DFT results

ilmenite-type MgSiO3, +3% equibiaxial strain in (0001), other strain components zero by PBEsol => mean distance to the nearest neighbour 1.856 Å, shortest distance from Mg to its first shell of neighbours 2.041 Å, longest distance from Mg to its first shell of neighbours 2.225 Å
cubic Au2Bi in #227 by PET-MAD-S 1.6 (machine-learned potential) => shear modulus (Hill average) 18.28 GPa, Young's modulus (Hill average) 52.07 GPa, elastic constant C11 133.4 GPa, elastic constant C12 104.9 GPa, elastic constant C44 21.59 GPa, Poisson's ratio (Hill average) 0.424
Ti3Cu2Al in Pmmn by r2SCAN => longest distance from Ti to its first shell of neighbours 3.067 Å
tetragonal Fe4CoPt3 in #139 by LDA => net moment 1.69 μB per atom
orthorhombic Fe3Ni3Si2 in #47 by PBE => volume 11.2 Å³ per atom
HfSSe, sheet, strained +1.6% along both in-plane axes by MACE-MPA-0 (machine-learned potential) => lowest optical phonon at the zone centre (negative if imaginary) 110.8 cm⁻¹
rhombohedral Sc2InGaS6 in #146 by HSEsol => computed smallest direct gap 2.018 eV
tetragonal Li2SrSnS4 in #121, +2.4% axial strain along [100] at fixed cross-section by PBEsol => mean distance to the nearest neighbour 2.507 Å, shortest distance from Li to its first shell of neighbours 2.461 Å, longest distance from Li to its first shell of neighbours 2.504 Å
rhombohedral ordered Mg0.5Cd0.5Se in #160 by PBE => energy of formation -0.94 eV per atom
orthorhombic TlMnSnF7 in #63 by PBE+U => largest spin moment on one atom 4.680 μB
orthorhombic CuGaCl4 in #65, at 6 GPa by MS2 => mean electron mass 0.34 electron masses
cubic Na2PdAgF6 in #225 by PBEsol => energy of formation -1.69 eV per atom
Zr2Zn in I4/mmm by MACE-MPA-0 (machine-learned potential) => volume 20.4 Å³ per atom
Bi2InSbSe6, sheet by r2SCAN (remark: doubtful) => ionization potential 5.71 eV
orthorhombic WMoS3O in #44 by PBEsol (remark: doubtful: the cells may differ in a second way, such as a distortion that only some of them made, so their differences needn't come from the stated change) => density of states within about 0.4 eV of the Fermi level 0.565 states/eV per atom, energy relative to the Amm2 order 50.33 meV/atom
B1 LaTe by rVV10 (remark: without LO-TO splitting) => top optical phonon 145 cm⁻¹